HfMoSe3Te in Pm, no. 6
functional: HSE06 hybrid DFT
remark: doubtful: it includes the strain energy of another functional's geometry
enthalpy of formation: -0.84 eV per atom

Zr2TiSn2Se10 in P3m1, no. 156, -0.8% axial strain in the [1-100] direction
functional: HSE06+D3
mean transverse strain ε_trans: 0.187 %

LiScPb2O6 in R3, no. 146
functional: DFT (PBEsol)
remark: doubtful
mean electronic dielectric constant ε_∞: 6.295
polarization-averaged long-wavelength refractive index: 2.509

W2RuCo5 in Amm2, no. 38
functional: DFT (PBEsol)
volume per atom: 11.6 Å^3/atom

Pb2CdSn2S5 in R-3m, no. 166, (0001) plane strained biaxially by +0.5%
functional: PET-OMat-S (machine-learned potential)
volume per atom: 25.0 Å^3/atom

Ru4IrCoSi2 in P-4m2, no. 115
functional: DFT (PBEsol)
magnetic moment per atom: 0.12 μB per atom

C5H3I2N in Fmm2, no. 42
functional: AK13
harmonic mean of the directional hole effective masses: 1.775 m_e

Cd3SeTe2 in P-3m1, no. 164
functional: DFT (PBEsol)
DOS near E_F (about ±0.4 eV): 0.315 states/eV per atom